First-principles data

GGA-PBEsol run on tetragonal BaSr2Y in P4/mmm finished: ρ0λ averaged over transport directions = 30.12 10⁻¹⁶ Ω m², basal-plane ρλ = 25.19 10⁻¹⁶ Ω m², c-axis resistivity–mean free path product = 49.47 10⁻¹⁶ Ω m², Hill-averaged Poisson ratio = 0.261, aggregate compressional wave velocity VP = 2.726 km s⁻¹, S-wave velocity of the polycrystalline material = 1.552 km s⁻¹